DFT results

* ScRh7 (Fm-3m): DFT (r2SCAN) phonon-limited resistivity at 300 K 9.0 μΩ cm